| compound | system | functional | remark | shortest Ru–Al bond length [Å] | max. Ru-Al bond distance [Å] | lower end of the Ru–Ru bond-length range [Å] | d_max(Ru–Ru) [Å] | closest Ru–F contact distance to the adsorbate [Å] | length of the longest ruthenium–fluorine bond to the adsorbed species [Å] |
|---|---|---|---|---|---|---|---|---|---|
| clean RuAl(110) | surface Ru atom (bonded to 6 Al and 4 Ru, and to 2 F of the adsorbate; 0.1 Å above the adsorbate-free surface's top heavy atom) beside reacted hexafluorobutadiene (split into 3 × F (on Al and Ru) and C4F3 (on Al and Ru)), coverage 1.00 per nm² | r2SCAN+rVV10 | other products may be lower | 2.54 | 2.67 | 2.87 | 3.10 | 2.24 | 2.25 |